1. cyclo[CCHCH(O)CHCH](ads) + O(ads) → cyclo[CCCH(O)CHCH](ads) + OH(ads) on Mo(321): RPBE//rev-vdW-DF2 (remark: not checked against measurements) reaction energy (each species adsorbed separately) -0.31 eV
2. surface reaction CH3C(C)CHC(CH3)CHO_ads → CH3C(C)CC(CH3)CHO_ads + H_ads on single-crystal Ru(10-11): RPBE//rev-vdW-DF2 (remark: not checked against measurements) reaction energy (each species adsorbed separately) -0.22 eV